Simulation summary

Cu4S3O (I-42m) (at 7.5 GPa) was studied in PBEsol, where its calculated electronic band gap equals 0.00 eV.